Calculated properties

When (benzene)(1,3-cyclohexadiene)ruthenium adsorbed on a full inhibitor layer of acetic acid (bound by AcOH + OH* → C2H3O2* + H2O; 3.4 per nm²), less one molecule per cell, on a-SiO2 (4.1 OH/nm²) (supercell area of 1.45 nm²) is calculated with transition-state theory on optB88-vdW//r2SCAN+rVV10 (remark: not checked against measurements; one patch of a glass that a learned potential made; the slab has a lower form; with estimated vibrations), the activation energy of non-dissociative desorption at 250 °C (Arrhenius) is 0.82 eV, the log10(k_des/s⁻¹) for molecular desorption at 150 °C is 8.2, the log10(k_des/s⁻¹) for molecular desorption at 250 °C is 10.0 and the log10(k_des/s⁻¹) for molecular desorption at 350 °C is 11.3.